DFT results

ωB97M-V//r2SCAN+rVV10 run on amorphous HfO2 with 6.7 OH per nm², reaction O-H* + HfCl4 → O-HfCl3* + HCl at a full inhibitor layer of 1,2,4-triazole (bound by triazole + OH* → C2H2N3* + H2O; 4.2 per nm²), less one molecule per cell,, 1.19 nm² cell (remark: not checked against measurements; one patch of a glass that a learned potential made; other bonds change too) finished: net reaction energy with reactants and products at infinite separation = -0.64 eV